Computed values

HSE06 (relaxed in HSE06) run on substitutional fluorine impurity (F_O) in amorphous In-Ga-Zn-O of composition In:Ga:Zn = 1:3:6, averaged over sites (remark: a learned potential made the glass; not checked against measurements) finished: reaction energy of filling the O vacancy (negative if favourable) (from ½F2, charge 0 when empty and +1 when filled, Fermi level at the conduction band minimum) = -4.09 eV, reaction energy of filling the O vacancy (negative if favourable) (from ½F2, charge +2 when empty and +1 when filled, Fermi level at the conduction band minimum) = -4.61 eV
HSE06 ΔSCF on r2SCAN geometries run on beta-Si3N4 (space group P6_3/m), Pb dopant on a Si site (PbSi), charge -2, atom: N with 2 Si at 1.62 Å, 1.8 Å from the defect (remark: such values missed their lab check) finished: core-level N 1s binding-energy shift (relative to the same site in the perfect crystal) = -3.59 eV, core-level N 1s binding-energy shift (relative to the mean over N's sites in the perfect crystal) = -3.90 eV
ωB97M-V//ωB97X-D3(BJ) run on gas-phase bond fission of Si(SiH3)Cl3 yielding Si(SiH3)Cl2 + Cl (remark: not checked against measurements) finished: bond dissociation energy at 0 K = 4.65 eV
PBEsol on rescaled r2SCAN geometries run on Cu (space group Fm-3m), W_Cu–S_Cu defect pair, supercell with 108 lattice sites (remark: not checked against measurements; the interaction reaches far, so further shells and periodic images may matter; only an order of magnitude, with no vibrational entropy) finished: log10 of the equilibrium pairing constant (the pairs' concentration over the product of the lone atoms', all per host atom, in dilute solution at 100 °C) = 4.5, log10 of the equilibrium pairing constant (the pairs' concentration over the product of the lone atoms', all per host atom, in dilute solution at 400 °C) = 3.0
HSE06 on r2SCAN geometries run on amorphous In-Ga-Zn-O (In:Ga:Zn = 2:2:1), Ga atom (bonded to 5 O; 3.76 Å from the defect) at interstitial H (charge -1; as H on metal; nearest metals Ga at 1.5 Å, Ga at 2.5 Å, In at 2.6 Å, In at 3.0 Å and In at 3.1 Å) (remark: such values missed their lab check; a learned potential made the glass; usually not the lowest form at this charge; includes a lasting rearrangement of the glass) finished: quadrupole coupling C_Q of ⁷¹Ga = -21.6 MHz
transition-state theory with Eckart tunneling on r2SCAN-D4//ωB97X-D3(BJ) (ωB97X-V for some structures) run on the gas-phase reaction Ru(C6H6) + Si(OH)4 → RuH(OSi(OH)3)(C6H6), second reactant: a molecular model of a silanol, in a model with no Si-H; surface modeled: silica (remark: not checked against measurements; another of the model's groups binds in the highest saddle, which may lie too low; needs a change of spin, so may be far slower; overstated, as the saddle lies below the reactants) finished: log10 of the rate constant in cm³ molecule⁻¹ s⁻¹ (100 °C, singlet path, high-pressure limit) = -9.7, log10 of the rate constant in cm³ molecule⁻¹ s⁻¹ (200 °C, singlet path, high-pressure limit) = -10.7, log10 of the rate constant in cm³ molecule⁻¹ s⁻¹ (300 °C, singlet path, high-pressure limit) = -11.5, log10 of the rate constant in cm³ molecule⁻¹ s⁻¹ (400 °C, singlet path, high-pressure limit) = -12.1
ωB97M-V//ωB97X-D3(BJ) run on gas-phase protolysis MoCp(CO)2(NO) + N2H4 → Mo(NH2NH)(CO)2(NO) + CpH finished: Eckart tunneling factor at the highest transition state (100 °C) = 1, Eckart tunneling factor at the highest transition state (200 °C) = 1, Eckart tunneling factor at the highest transition state (300 °C) = 1, Eckart tunneling factor at the highest transition state (400 °C) = 1
optB88-vdW//rev-vdW-DF2 run on AlH3 adsorbed on Ir(111) (remark: the same calculation in rev-vdW-DF2 missed its lab check on binding energies; a bond is so stretched that an adsorbate may be little more than its pieces) finished: harmonic free energy of adsorption at 10 Pa (200 °C) = -2.84 eV, harmonic free energy of adsorption at 10 Pa (300 °C) = -2.59 eV, harmonic free energy of adsorption at 10 Pa (400 °C) = -2.36 eV
CCSD(T)//ωB97X-D3(BJ) run on gas-phase dissociative ionization e⁻ + InMe(NMe3) → In(NMe3)⁺ + CH3 + 2 e⁻ (remark: not checked against measurements) finished: thermochemical threshold energy at 0 K = 7.03 eV
B3LYP-D4/C-PCM with no outer waters run on [RhCl2(H2O)4]⁺ dissolved in water, octahedrally coordinated, singlet spin state finished: O-H bond length of the most positive H = 0.975 Å, zero-point energy = 276.4 kJ/mol, coordination number of Rh = 6
LDA run on Pca2₁ Hf0.5Zr0.5O2 with 12.5% In on cation sites, compensated by vacancies on 3.12% of O sites, fully relaxed, one Hf14Zr14In4O62 SQS, uniform shift-across (SA) switching path through Pbcm, O passing through the cation planes (remark: not checked against measurements) finished: switching barrier = 175.3 meV per formula unit, energy of the reversed state relative to the start, with the dopants left in place = 22.2 meV per formula unit, spontaneous polarization (half the charge switched along c) = 74.8 μC/cm²
PBEsol ΔSCF on r2SCAN+rVV10 geometries run on InGaZnO4 (amorphous, bare surface), F atom (bonded to Xe, and to Ga of the surface) of intact adsorbed XeF2, coverage = 0.86/nm2 (remark: its lab check passed, but had no case like this; one small patch, and a learned potential made the glass; at best metastable, as a reacted form is lower; less sure, as electrons probably drifted into a level that the hole pulls down) finished: core-level F 1s binding energy (from the vacuum level of the adsorbate-free surface, calibrated to one measured line) = 691.06 eV